First-principles data

The (211) surface of Rh2B in I4/mcm was studied in DFT (PBE), where its surface energy equals 1.44 J/m2.
Within r2SCAN meta-GGA, the (001) face of HfMoO$_2$(PO$_4$)$_2$ in P4/n is found to have a surface energy of 0.22 J/m2.